{"compound": "magnesia", "system": "Re_Mg center, overall spin moment 1 μB when the defect charge is +4, 2 μB when it is +3", "method": "DD-r²SCAN", "remark": "an unsure charge correction; the carrier changes its orbital on the way; such barriers missed their lab check, and real ones can be far lower", "Marcus barrier for hole capture in charge state +3 [eV]": 0.01}
{"compound": "clean NiSi(010) (Pnma setting, b the shortest axis)", "system": "F atom (in F4Ta; bonded to Ta, and to Si of the surface) of reacted TaF5 (split into F4Ta (on Si) and F (on Si)), coverage 0.89 × 10¹⁴ cm⁻²", "method": "r²SCAN ΔSCF on r²SCAN+rVV10 geometries", "remark": "not checked against measurements; the thin slab distorts; the surface is metastable, as it has a lower form; other products may be lower", "ΔEB(F 1s) + Φ(adsorbate-free surface), relative to the average over 5 F bonded to Ta in gaseous TaF5 [eV]": -1.99, "initial-state part of the F 1s shift (relative to F bonded to Ta in gaseous TaF5, a mean over 5 such atoms, after adding the adsorbate-free surface's work function) [eV]": 0.72, "final-state (screening) part of the F 1s shift (relative to F bonded to Ta in gaseous TaF5, a mean over 5 such atoms, after adding the adsorbate-free surface's work function) [eV]": -2.71}
{"compound": "initially bare NiAl(110), then modified (added Cl: 4.3 per nm²)", "system": "recoil ejection of Cl from the surface, kick along the outward normal to the Cl atom, which has 1 Cl-Ni and 1 Cl-Al bonds to the surface and is outermost, 0.92 nm² cell at 0 K", "method": "r²SCAN", "Cl–Ni internuclear separation for the bond holding it to the surface before the recoil is applied [Å]": 2.40, "Cl–Al internuclear separation for the bond holding it to the surface before the recoil is applied [Å]": 2.28, "Bader charge on the kicked Cl atom before the kick [e]": -0.73, "mean Bader charge on the bonded Al neighbors before the kick [e]": 1.80, "mean Bader charge on the bonded Ni neighbors before the kick [e]": -1.36}
{"compound": "RuCp2 adsorbed on amorphous Ta2O5 with 4.7 OH per nm²", "system": "associative (non-dissociative) adsorption at 0.79 nm⁻²", "method": "r²SCAN+rVV10", "remark": "one small patch, and a learned potential made the glass; the surface is metastable, as it has a lower form", "shortest nonbonded Ru···H distance between adsorbate Ru and surface H [Å]": 2.57, "largest adsorption-induced change in Ru-C bond length [Å]": 0.015}
{"compound": "interstitial O near the Al2O3/Ge(001) interface", "system": "0.5 Å into the Ge from interface 2, the lower (001) face of Ge against Al2O3, bonded to 3 Ge at charge 0, bonded to 1 Al + 2 Ge at charge -2", "method": "r²SCAN", "remark": "one site in one model; shallow levels aren't counted", "stable charge q for EV ≤ EF ≤ EC of Ge [e]": 0.00}
{"compound": "SiH2Cl2 adsorbate on a tetragonal WSi2(112) slab with Si termination and a pre-existing W adlayer of 18.5 atoms nm⁻²", "system": "simulation cell of 1.24 nm² in the surface plane", "method": "rev-vdW-DF2", "remark": "this method missed its lab check on clean surfaces; the surface itself rearranges; an adsorbed state may be short-lived; it may split as it lands; the layer is metastable", "adsorption energy ΔE_ads (exothermic negative) [eV]": -3.84}
{"compound": "ZrO2 with the monoclinic P21/c structure and dual cation substitution by La (12.5%) and Mo (6.25%)", "system": "relaxed lattice parameters and positions (zero stress), one Zr26La4Mo2O64 SQS, no configurational averaging", "method": "r²SCAN+rVV10", "remark": "not checked against measurements; the monoclinic phase is strongly distorted", "pseudocubic lattice parameter, shortest axis [Å]": 5.175, "second-longest pseudocubic lattice parameter [Å]": 5.215, "longest edge of the pseudocubic cell [Å]": 5.466}
{"compound": "GaAs:Sn (F-43m, [Sn] = 1.4×10²¹ cm⁻³, 6.25% of the As sublattice)", "system": "periodic neutral impurities, r2SCAN lattice of the undoped host, spin-orbit coupling neglected", "method": "LAK on r²SCAN geometries", "remark": "not checked against measurements", "conduction valley offset ΔEL from the band edge (undoped host) [eV]": 0.276, "dopant-induced change in the L-valley offset from the conduction band edge [eV]": -0.029}